Computed values

hexagonal lanthanum(III) oxide in P3̄m1, pair made of an Al substitutional on La and a Si substitutional on La, charge -1, atom: O with 1 Si at 1.72 Å and 3 La at 2.54 to 2.80 Å, 1.7 Å from the defect / HSE06 ΔSCF on r²SCAN geometries (remark: such values missed their lab check) / core-level O 1s binding-energy shift (relative to the same site in the perfect crystal) 0.60 eV / core-level O 1s binding-energy shift (relative to the mean over O's sites in the perfect crystal) 0.74 eV
GaN(10-10), with one F on each top Ga and one H on each top N, Cl atom (in Cl4Hf; bonded to Hf, and to Ga of the surface; accepting an H bond from N) of reacted HfCl4 (turned into Cl4FHf (with F from the slab, on F and Ga)), 1.01 nm⁻² coverage / HSE06 ΔSCF on r²SCAN+rVV10 geometries (remark: not checked against measurements; other products may be lower) / core-level Cl 2p3/2 binding-energy shift (relative to Cl bonded to Hf in gaseous HfCl4) -0.74 eV
α-cristobalite SiO₂(101) with a single-silanol density of 4.9 nm⁻², reaction O-H* + [Cu(iPr-amd)]2 → O-Cu2(iPr-amd)* + HiPr-amd (first ligand exchange; iPr-amd = N,N'-diisopropylacetamidinato), 1.63 nm² supercell / HSE06-D3(BJ)//r²SCAN+rVV10 / lowest unoccupied level of the slab (after the step, with any gaseous product gone, relative to vacuum) -0.75 eV
hydroxylated alpha-phase Al₂O₃ (0001) with 15.3 × 10¹⁴ bridging OH groups per cm², O atom (in C3NiO3; bonded to C; one of 3 alike) of the adsorbed product of the step Ni(CO)4 → Ni(CO)3* + CO, 0.73 nm⁻² coverage / HSE06 ΔSCF on r²SCAN+rVV10 geometries (remark: its lab check passed, but had no case like this; the product may have lower forms; less sure, as electrons probably drifted into a level that the hole pulls down) / core-level O 1s binding energy (from the vacuum level of the adsorbate-free surface, calibrated to one measured line) 538.23 eV / core-level O 1s binding-energy shift (relative to the substrate's own line) 4.08 eV
Al(CH₃)₂Cl on Al-terminated Al₃Ti(110) with 6.4 I atoms per nm² preadsorbed, surface cell area 1.4 nm² / RPBE//rev-vdW-DF2 (remark: the same calculation in rev-vdW-DF2 missed its lab check on clean surfaces; the surface itself rearranges; the layer rearranges into a lower form than its reference; an adsorbed state may be short-lived) / adsorption energy (negative if bound) 0.56 eV
first intermediate in the aqueous cleavage of the Ti-O bond of Ti(OSiH3)2(OH)-OSiH3 (a cluster model of a silicate of Ti) by H3PO4, 3 further explicit waters, etchant at 1 mol/L, a path on which the metal first binds the new group; at this point: with the bond whole and a new group other than water on the metal / ωB97M-V/SMD//B3LYP-D4 / Ti-O Wiberg bond order (bond to the leaving group) 0.92 / intrinsic atomic orbital charge on the central Ti 1.47 e / intrinsic atomic orbital charge on the leaving O -0.86 e
hafnon (hafnium orthosilicate), pair made of an Al substitutional on Si and a P substitutional on Si, charge 0, atom: O with 1 P at 1.55 Å and 2 Hf at 2.20 to 2.36 Å, 1.5 Å from the defect / HSE06 ΔSCF on r²SCAN geometries (remark: such values missed their lab check) / core-level O 1s binding-energy shift (relative to the perfect crystal) 1.15 eV
beta-Si₃N₄ (101̄0) (clean surface), C atom (bonded to 3 H and C; C-C 1.53 Å) of intact adsorbed ZnEt2, 0.76 nm⁻² coverage / r²SCAN ΔSCF on r²SCAN+rVV10 geometries (remark: its lab check passed, but had no case like this; at best metastable, as a reacted form is lower) / core-level C 1s binding energy (from the vacuum level of the adsorbate-free surface, calibrated to one measured line) 289.10 eV
single Co adatom on Ga-substituted Mo(110) (Ga in 1/4 of the top layer) / r²SCAN+rVV10 (remark: the added element's arrangement is assumed) / energy change on exchange with a surface atom -0.443 eV
vitreous Zn₂SiO₄, reaction Si-O + CH3OH → Si-OCH3 + H-O of one molecule with one Si-O bond, avg. over 3 typical bond sites / PBE0-D3(BJ) on r²SCAN+rVV10 geometries (remark: the same calculation in r2SCAN+rVV10 missed its lab check on reaction energies; a learned potential made the glass; the search is unsure in glasses with a metal; at some sites the attacked bond doesn't fully break; at some sites it includes a lasting rearrangement of the glass) / reaction energy (from the free gas and the empty glass, negative if favourable) 1.97 eV
H-terminated 4H-SiC(0001̄) (one H per top C) with 12.2 H per nm² replaced by I, removal of one surface atom as SiI4(g), 0.98 nm² surface cell / RPBE//r²SCAN+rVV10 (remark: not checked against measurements; a rebuilt layer, which a real surface needn't reach; an upper bound; on the hexagonally stacked one of this polytype's two terraces) / removal energy (at the easiest site found, with any ligands taken from the surface) -1.35 eV
HfSi2 in Cmcm, (100) surface, C49 structure, axes c < a < b, 16.5 Å slab, relaxed in the 1×1 cell, a cut that shares one atomic plane's atoms between the two sides, with 1 Hf and 1 Si per cell outermost on one side and 1 Hf and 3 Si per cell on the other, on the side cut with 1 Hf and 3 Si per cell outermost, for the Hf atom 1.16 Å below the outermost atom / r2SCAN (remark: r2SCAN probably overstates the clean faces' magnetism) / outward displacement from the bulk site -0.26 Å / lateral displacement from the bulk site 0.05 Å / Bader charge 1.34 e / shortest Hf-Si distance 2.606 Å / atomic magnetic moment 0.01 μB
the aqueous cleavage of the Ta-N bond of TaO(OH)2-NHTaO(OH)2 (a cluster model of the oxidised surface of a nitride of Ta) by OH⁻, 3 further explicit waters, etchant at 1 mol/L, hydrolysis / ωB97M-V/C-PCM//B3LYP-D4 (remark: this method missed its lab check; the metal has fewer neighbors than in many solids, so may react far more easily than its film; the metal may hold too few waters; ωB97M-V's barriers on metals are below measured ones; forms with a further bridge, which can be much lower, were left out) / Gibbs energy barrier at 25 °C (largest rise from the reactants or any minimum reached first) 40.2 kJ/mol / log10 of the Eyring rate per bond in s⁻¹ (25 °C, 1 mol/L of etchant) 5.7
single H adatom on clean ZrN(100) / transition-state theory on RPBE with r²SCAN+rVV10's prefactor (remark: the same calculation in r2SCAN+rVV10 missed its lab check on barriers; the program warned about an electronic state) / rate per path of hopping in the easiest direction (25 °C) 3.6e+07 s⁻¹ / rate per path of hopping in the easiest direction (100 °C) 4.3e+08 s⁻¹ / rate per path of hopping in the easiest direction (250 °C) 7.1e+09 s⁻¹ / rate per path of hopping in the easiest direction (400 °C) 3.4e+10 s⁻¹
H-passivated Ge(110), reaction H* + H* → H2(g) (recombinative desorption) at two top atoms that face each other across a trough (Ge-H and Ge-H), 1.36 nm² surface cell / rev-vdW-DF2//r²SCAN+rVV10 (remark: not checked against measurements) / reaction energy (to the separated products) 1.40 eV / reaction energy (to the adsorbed products, before desorption) 1.37 eV / desorption energy of the gaseous product 0.03 eV
the reaction SiH3Cl* → SiH3* + Cl* on Ni/Si-terminated NiSi(111) precovered with 1.9 Me-amd per nm², 1.54 nm² cell, Me-amd: N,N'-dimethylacetamidinate / r²SCAN+rVV10//rev-vdW-DF2 (remark: the same calculation in rev-vdW-DF2 missed its lab check on clean surfaces' barriers; an adsorbed state may be short-lived; the saddle has no imaginary mode on a rigid slab; the layer rearranges into a higher form than its reference, and a lower one may exist; the search may have missed a lower arrangement of the layer; a lower path, on which other bonds change too, may exist; the barrier may be too low, as DFT didn't follow the whole path; getting through the layer probably has a higher barrier) / activation barrier from the adsorbed reactant 0.39 eV
amorphous In-Zn mixed oxide with a molar In-to-Zn ratio of 1:3, In atom (bonded to 5 O; 3.58 Å from the defect) at an O vacancy with one H 3.9 Å away (charge -1; as H on metal; the missing O was bonded to 1 In and 3 Zn; the metals nearest to the vacant site are Zn at 1.5 Å, Zn at 1.7 Å, Zn at 1.8 Å, Zn at 2.6 Å and Zn at 2.9 Å) / r2SCAN (remark: such values missed their lab check, which had only other elements; a learned potential made the glass; metals trap two of the electrons, and in HSE06 such forms are almost never as stable as charge +1) / quadrupole coupling C_Q of ¹¹⁵In -116 MHz / field-gradient asymmetry η 0.48
protolytic cleavage of a ligand from Al(CH₃)₂Cl by CH₃C(O)OH yielding Al(CH₃C(O)O)(CH₃)₂ and HCl in the gas phase / PBE0-D3(BJ)//ωB97X-D3(BJ) (remark: the same calculation in ωB97M-V missed its lab check on activation energies) / activation enthalpy at 298 K (from separated reactants, singlet path) -21.5 kJ/mol
wurtzite AlN in P63mc, C on N's site next to Li on Al's site, charge -1 / r2SCAN / Bader charge of N (mean over 3 atoms 2.4 Å from the defect's centre) -2.31 e / Bader charge of Al (mean over 3 atoms 2.5 Å from the defect's centre) 2.37 e / Bader charge of Al (mean over 5 atoms 3.2 Å from the defect's centre) 2.40 e / Bader charge of Al (mean over 3 atoms 3.8 Å from the defect's centre) 2.39 e / Bader charge of N (mean over 4 atoms 3.9 Å from the defect's centre) -2.36 e / Bader charge of Al (one atom 4.1 Å from the defect's centre) 2.40 e
antipolar orthorhombic (Pbca) Hf₀.₅Zr₀.₅O₂ doped with 3.12 cat.% Ba, charge-compensated by oxygen vacancies on 1.56% of the O sites, -1% biaxial strain relative to the polar phase's (001) plane, lowest-energy orientation for this phase, one Zr₁₆Hf₁₅BaO₆₃ SQS cell / HSE06 on r²SCAN+rVV10 geometries (remark: not checked against measurements) / calculated band gap (counting any defect levels) 5.56 eV
Ba/W co-substituted Pca2₁ HfO₂ (Ba on 3.12% of cation sites, W on 3.12% of cation sites), stress-free, Hf₃₀BaWO₆₄ SQS supercell, one configuration / r²SCAN+rVV10 (remark: not checked against measurements) / Hill bulk modulus 203 GPa / Hill shear modulus 108 GPa
tetragonal (P42/nmc) phase of HfO₂ doped with La on 12.5% of cation sites, with 3.12% of the O sites vacant for charge compensation, +2% biaxial strain relative to the polar phase's (001) plane, lowest-energy orientation for this phase, one Hf₂₈La₄O₆₂ SQS cell / LDA (remark: the same calculation in r2SCAN+rVV10 missed its lab check; the tetragonal cell is distorted, and is tetragonal only on average) / mean static permittivity (at fixed strain) 27.4 / static permittivity normal to the film (at fixed strain, with its fourfold axis in the film's plane) 30.3 / lowest principal static permittivity (at fixed strain) 22.8 / middle principal static permittivity (at fixed strain) 28.2 / highest principal static permittivity (at fixed strain) 31.1
AlGa₃P₄ in P4̄3m, Sn substitutional on P, ordered alloy / DD-RSH-CAM (remark: this method missed its lab check on levels) / zero phonon line (electron capture at charge 0) 1.55 eV / relaxation energy (electron capture at charge 0) 0.32 eV / mean phonon energy (electron capture at charge 0) 36 meV / lower bound on the Huang Rhys factor (electron capture at charge 0) 8.9 / classical barrier to nonradiative capture (electron capture at charge 0) 1.17 eV / emission peak if radiative (electron capture at charge 0) 1.23 eV
amorphous In-Zn mixed oxide with a molar In-to-Zn ratio of 5:1, O atom (bonded to 2 In and 1 Zn; 2.66 Å from the defect) at an O vacancy holding two H (charge 0; as two H on metals; the missing O was bonded to 3 In; nearest metals In at 2.0 Å, In at 2.3 Å, In at 2.5 Å, Zn at 2.9 Å and In at 3.4 Å) / LAK on r²SCAN geometries (remark: such values missed their lab check; a learned potential made the glass) / quadrupole coupling C_Q of ¹⁷O 4.34 MHz